Simulation summary

Compound	Space group	Theory	Volume per atom [A^3/atom]
orthorhombic Be2CdS2Se	Cmc21, orthorhombic	r2SCAN meta-GGA	18